DFT results

Calculations on trigonal CsRbTeF6 in P3 (under biaxial strain of -0.5% in the (0001) plane) with HSE06 yield a theoretical E_g^dir of 6.206 eV.
With MS1, we obtain for monoclinic AlBiO3 in C2/m (under biaxial strain of +1% in the (001) plane) a theoretical E_g^dir of 3.122 eV.